Simulation summary

amorphous InGaZnO4 of low density (4.75 g/cm³), O atom (bonded to 2 In and 1 Ga; 3.02 Å from the defect) at interstitial H (charge -1; as H on metal; nearest metals Zn at 1.7 Å, In at 2.1 Å, Zn at 2.9 Å, In at 2.9 Å and Ga at 3.3 Å) | LAK on r2SCAN geometries (remark: such values missed their lab check; a learned potential made the glass; usually not the lowest form at this charge) | ¹⁷O quadrupole coupling C_Q (eQV_zz/h) 4.87 MHz
amorphous In-Ga-Zn oxide (In:Ga:Zn = 1:3:6), O atom (of a hydroxyl; neighbours Ga at 1.89 Å (which has 3 O), Ga at 1.95 Å (4 O); H at 0.988 Å; 0.99 Å from the defect) at an O vacancy holding two H (charge +2; as one H on metal and a hydroxyl; the missing O was bonded to 1 Ga and 3 Zn; nearest metals Ga at 1.7 Å, Zn at 2.0 Å, Zn at 2.1 Å, Zn at 2.4 Å and Ga at 3.3 Å) | DFT (r2SCAN) (remark: such values missed their lab check; a learned potential made the glass; includes a lasting rearrangement of the glass) | ¹⁷O quadrupole coupling C_Q (eQV_zz/h) 7.00 MHz | quadrupole asymmetry parameter η 0.42
non-crystalline In–Ga–Zn oxide with [In]:[Ga]:[Zn] = 2:1:2, O atom (bonded to 4 In at 2.12 to 2.17 Å), pristine structure from quench run 3 | r2SCAN with semicore states (remark: such values missed their lab check; a learned potential made the glass) | ¹⁷O quadrupole coupling C_Q (eQV_zz/h) 1.09 MHz
amorphous In₂O₃, O atom (bonded to 4 In; 3.23 Å from the defect) at an O vacancy (charge +2; the missing O was bonded to 3 In; nearest metals In at 2.2 Å, In at 2.6 Å, In at 2.7 Å, In at 3.4 Å and In at 3.7 Å) | DFT (r2SCAN) (remark: such values missed their lab check; a learned potential made the glass; includes a lasting rearrangement of the glass; the sign means little, as η is near 1) | ¹⁷O quadrupole coupling C_Q (eQV_zz/h) -2.19 MHz | quadrupole asymmetry parameter η 0.98